[LAK on r2SCAN geometries] amorphous InGaZnO4 of low density (4.75 g/cm³), Ga atom (bonded to 4 O; 3.96 Å from the defect) at interstitial H (charge -1; as a hydroxyl; nearest metals Ga at 2.3 Å, Zn at 2.4 Å, In at 2.6 Å, Zn at 2.9 Å and In at 3.0 Å) (remark: such values missed their lab check; a learned potential made the glass; metals trap two of the electrons, and in HSE06 such forms are almost never as stable as charge +1): nuclear quadrupole coupling constant C_Q of ⁷¹Ga = 10.9 MHz